Calculated properties

formula; symmetry; system; measured; method; remark; static dielectric constant
MgZn2Se3; P63mc; -; -; DFT (PBEsol); -; 9.2
ordered MgS0.8Te0.2; I-4; -; -; DFT (PBEsol); -; 7.2
Be2Cd2ZnTe5; R3m; -; -; DFT (PBEsol); doubtful; 10.8
ordered In0.25Al0.75P; Pmm2; -; -; r2SCAN meta-GGA; -; 10.2
RbMgH2F; P4/mmm; +2.25% uniaxial strain along [110]; -; r2SCAN meta-GGA; -; 8.6
Li2CdSnS4; I-42m; +1.5% biaxial strain in the (001) plane; -; DFT (PBEsol); -; 8.5
Mg2CdZn3O6; P3m1; -1.6% biaxial strain in the (10-10) plane; -; DFT (PBEsol); -; 18.8
SrCaO2; I41/amd; -; -; SOGGA11; -; 39.0
CsRbBr2F2; I4mm; -; -; r2SCAN meta-GGA; -; 8.5
Y2Ag2Te3Se; Cm; -; -; r2SCAN meta-GGA; doubtful; 18.1
Ca3BBiO3; P63/mmc; -; -; DFT (PBEsol); -; 14.5
Sc2In2AlN5; R3m; -; -; r²SCAN+D3(BJ); -; 34.6
In3AlP3As; Amm2; -; -; DFT (PBEsol); doubtful; 13.6
anatase TiO2; I41/amd; +1.5% shear strain between [001] and [100]; unstrained TiO2 (anatase, I41/amd): static permittivity = 31 (average over directions); r2SCAN meta-GGA; doubtful: the differences between the cells may be largely numerical noise or rounding; 46.6
MgCdH2O2F2; Pm; -; -; r²SCAN+D3(BJ)-ATM; -; 7.0
CsLiTeCl6; P312; -; -; r2SCAN meta-GGA; -; 8.9
Lu5ScWO12; P1; -; -; r2SCAN meta-GGA; -; 23.9
K2CaZnF6; Fm-3m; -; -; r2SCAN meta-GGA; -; 12.8
CsRbSbF5; Amm2; +1.6% biaxial strain in the (100) plane, other dimensions held; -; r2SCAN meta-GGA; -; 7.6
Mg2CdZnO4; P-42m; -; -; r²SCAN+D3(BJ)-ATM; -; 7.3
LuAlNb2O8; Cm; on the lattice of LuGaNb2O8; -; DFT (PBEsol); -; 18.3
LaZrTaO6; P-31c; on the lattice of LaTiTaO6; -; r2SCAN meta-GGA; -; 21.4
Rb2CaThO4; P2/m; -; -; DFT (PBEsol); -; 14.3
CdSiF6; R-3; -; -; r2SCAN meta-GGA; -; 5.3